Calculated properties

| compound | space group | case | method | IP [eV] |
|---|---|---|---|---|
| La3MoN5 | I4/mcm, no. 140 | (100)-oriented surface, La termination above 2 N, from the bulk band edges | HSE06 | 2.1 |